Calculated properties

1. Y2Ni3Si5 in Ibam: r²SCAN plasma energy in r2SCAN 3.37 eV, resistivity at 300 K of a square wire 8 nm wide in r2SCAN 37.0 μΩ cm, phonon-limited resistivity at 77 K by Ziman's formula in r2SCAN 2.50 μΩ cm, Drude lifetime of the electrons at 300 K 18.6 fs, rise of the phonon-limited resistivity with temperature at 300 K in r2SCAN 0.398 % per K, ratio of the highest to the lowest resistivity by direction in r2SCAN 1.85
2. AgCuAl2S4 in I-42m: HSE06 volume 19.9 Å³/atom
3. Cu2SiSe2S in Cmc21: HSE06 volume 19.9 Å³/atom
4. CdZn2Te3 in Imm2, temperature: 300: r2SCAN+rVV10 lattice thermal conductivity in its best direction at 300 K by the Boltzmann equation in r2SCAN 7.39 W/(m K), mean lattice thermal conductivity with one isotope of each element at 300 K by the Boltzmann equation in r2SCAN 6.96 W/(m K), share of the heat-carrying phonons' scattering that is by four-phonon collisions in r2SCAN with dispersion forces at 300 K 19.6 %, free path beyond which half of the heat is carried at 300 K by the Boltzmann equation in r2SCAN 160.0 nm, lattice thermal conductivity along a at 300 K by the Boltzmann equation in r2SCAN 7.39 W/(m K), lattice thermal conductivity along b at 300 K by the Boltzmann equation in r2SCAN 6.31 W/(m K)
5. VCo2Ni in R-3m: r²SCAN root-mean-square Fermi velocity 2.13 10⁵ m/s, plasma frequency along a 2.66 eV, plasma frequency along b 2.66 eV, plasma frequency along c 2.59 eV
6. PmHCl2 in R3m: optB86b-vdW formation energy -1.97 eV/atom
7. La2InGe2 in P4/mbm, (221) surface plane: r2SCAN+rVV10 surface energy 1.07 J/m2
8. NaSr3NbO6 in R-3c: r2SCAN+rVV10 density 4.99 g/cm³, energy above competing phases -39 meV/atom, cohesive energy 5.84 eV/atom
9. Pd2Si in I4/mmm, (112) surface plane: r²SCAN surface energy 1.26 J/m2
10. CuMg2InSe4 in Cm: HSE06 calculated band gap 1.04 eV
11. Er2CS in R-3m: r2SCAN+rVV10 density 8.72 g/cm³, states at Fermi level 0.018 per eV per atom
12. Sc2SnTe4 in Pnma: MPB, on r2SCAN with the gap of HSE06 (remark: the shortest wavelength that was tried) shortest wavelength at which a waveguide's dispersion is anomalous 1208 nm
13. Sr2Ag12Al5 in R-3m: r²SCAN volume 19.2 Å³/atom
14. cubic KTaO3: r2SCANh calculated band gap 3.43 eV [experiment: band gap = 3.5 eV (perovskite)]
15. ScHf3N4 in Cmmm: r²SCAN calculated band gap 0.00 eV
16. In2GeS4 in C2/m: HSE06 with spin-orbit coupling where it matters, over all directions electron effective mass 0.29 m_e
17. Dy2Pt2O7 in Fd-3m: HSE06 density 10.53 g/cm³, energy above competing phases -149 meV/atom
18. BaSr3O4 in Cmmm, (201) surface: r²SCAN ionization potential 3.47 eV
19. Ti3MoN4 in Pm-3m: r²SCAN formation energy -1.50 eV/atom
20. Sr2Ag5Cd5 in Pmmm: r²SCAN bulk modulus 59 GPa
21. Au2O3 in Fdd2: r²SCAN shear modulus 45 GPa, Young's modulus 119 GPa
22. Zn3BeS4 in I-42m: B3LYP formation energy -1.07 eV/atom
23. ordered Ga0.5Al0.5N in Pmc21, (120) surface plane: r²SCAN surface energy 2.17 J/m2
24. ScMoSi in P4/nmm: r²SCAN root-mean-square Fermi velocity 4.01 10⁵ m/s, plasma frequency along a 4.58 eV, plasma frequency along b 4.58 eV, plasma frequency along c 3.34 eV
25. TiNb5C6 in C2/m: r²SCAN volume 11.1 Å³/atom
26. Pt2Cu in Pnma: r²SCAN magnetic moment 0.00 μB/atom
27. LaGe in Cmcm: PBEsol shear modulus 39 GPa, Young's modulus 98 GPa
28. TlAc3O6 in Cmc21: HSE06 calculated least direct gap 3.07 eV, calculated band gap with spin-orbit coupling 2.78 eV
29. CsPbLaF6 in P3: DD-RSH-CAM with spin-orbit coupling calculated band gap 8.30 eV
30. Ca2CdN2 in I4/mmm: r²SCAN formation energy -0.68 eV/atom
31. Ba8La in I4/mmm: r²SCAN largest atomic moment 0.63 μB, magnetisation 0.02 T, size of the spin polarisation at Fermi level 57 %, lead of parallel spins over the best other order 9 meV per magnetic atom
32. Li2CuSn2 in I41/amd, (101) surface: r2SCAN+rVV10 surface energy 0.91 J/m2